DFT results

At the GGA-PBE level, a selenium atom occupying a phosphorus lattice site in Zr2Ge2PCl in P4mm (1 in every 4 substituted) shows a unit-cell edge length a of 3.703 angstrom, a c-axis lattice parameter of 8.161 angstrom, an average of the 5 shortest interatomic distances from the doping site of 2.846 angstrom and a change in cell volume per atom of 1.234 %.
At the PBE+D3(BJ) level, a lead atom occupying a gallium lattice site (site 3 of 4) in Ga4Se3S in P3m1 (6.25% Pb doping) shows a unit-cell edge length a of 3.772 angstrom, a c-axis lattice parameter of 15.74 angstrom, an average of the 4 shortest interatomic distances from the doping site of 2.756 angstrom and a change in cell volume per atom of 2.433 %.